Calculations on CuCrTaO6 (P42nm) with HSE06 hybrid DFT yield a maximum absolute local magnetic moment on Cr (atomic-sphere integration) of 1.67 Bohr magnetons, a maximum absolute local magnetic moment on Cu (atomic-sphere integration) of 1.10 Bohr magnetons and a maximum absolute local magnetic moment on O (atomic-sphere integration) of 0.20 Bohr magnetons.